{"compound": "NH₃ + Si(OH)(NHSiH₃)₃ → SiH₃(NH₂) + Si(OH)(NH₂)(NHSiH₃)₂ (in water)", "system": "un-ionized molecules at 1 M in pure water, without explicit solvation", "method": "r²SCAN-D4/SMD//B3LYP-D4", "remark": "checked against only a few measurements", "Gibbs free energy of reaction at 25 °C [kJ/mol]": 10.1}
{"compound": "the aqueous reaction HF + H16OSi10 (SMILES O[SiH]1[SiH]2[SiH2][SiH]3[SiH2][SiH]([SiH2]2)[SiH2][SiH]1[SiH2]3) → H17FOSi10 (SMILES O[SiH](F)[SiH]1[SiH2][SiH]2[SiH2][SiH2][SiH2][SiH]([SiH2]2)[SiH2]1)", "system": "undissociated molecules at 1 mol/L in pure water, no explicit solvent", "method": "LC-ωPBE-D3(BJ)/SMD//B3LYP-D4", "remark": "checked against only a few measurements; the continuum hydrates HF too weakly", "Gibbs free energy of reaction at 25 °C [kJ/mol]": -76.8}
{"compound": "the aqueous reaction CH3COOH + Ge(OH)3(OGe(OH)3) → Ge(OH)3(OC(O)(CH3)) + Ge(OH)4", "system": "undissociated molecules at 1 mol/L in pure water, no explicit solvent", "method": "ωB97M-V/SMD//B3LYP-D4", "remark": "checked against only a few measurements", "Gibbs free energy of reaction at 25 °C [kJ/mol]": 4.3, "electronic energy change of the reaction [kJ/mol]": 11.2}
{"compound": "aqueous reaction H3PO4 + [SiF3(OB(OH)3)]⁻ → SiF3(OP(O)(OH)2) + [B(OH)4]⁻", "system": "un-ionized molecules at 1 M in pure water, without explicit solvation", "method": "LC-ωPBE-D3(BJ)/SMD//B3LYP-D4", "remark": "checked against only a few measurements", "Gibbs free energy of reaction at 25 °C [kJ/mol]": 49.9}